Simulation summary

Compound & Symmetry & Functional & Electrons per atom (filled shells, Zn 3d) & Band centre from the valence band top (filled shells, Zn 3d) [eV] & Electrons per atom (filled shells, Ge 4s) & Band centre from the valence band top (filled shells, Ge 4s) [eV] & Electrons per atom (filled shells, Ge 4p) & Band centre from the valence band top (filled shells, Ge 4p) [eV] \\
\hline
Ra2ZnGe2O7 & P-421m, no. 113 & r2SCAN & 9.9 & -3.79 & 0.5 & -6.57 & 1.0 & -3.53 \\